{"formula": "single Cu atom adsorbed on the (100) surface (Al/Cu termination) of C2/m-structured CuAl", "case": "ideally cleaved surface, lowest-energy termination, cell angle β = 125°", "xc": "PBEsol + transition-state theory with r2SCAN vibrations", "remark": "the same calculation in r2SCAN missed its lab check on pure metals' adatoms; a lower path may exist; a lower form of the defect may exist; this ideal face wouldn't be stable in equilibrium", "lg D_defect (D in cm²/s, 300 °C, ⊥ [0-10])": -11.3, "log10 surface mass diffusivity δD [cm³/s], stoichiometric crystal, across [0-10], 100 °C": -35.4, "log10 surface mass diffusivity δD [cm³/s], stoichiometric crystal, across [0-10], 300 °C": -25.8, "log10 surface mass diffusivity δD [cm³/s], stoichiometric crystal, across [0-10], 400 °C": -23.2}
{"formula": "CH3C(C)C(CC)CHCHCC(ads) → CH3C(C)C(C)CHCHCC(ads) + C(ads) on Ru(0001)", "xc": "optB88-vdW//rev-vdW-DF2", "remark": "the same calculation in rev-vdW-DF2 missed its lab check", "activation energy from the adsorbed reactant [eV]": 0.87}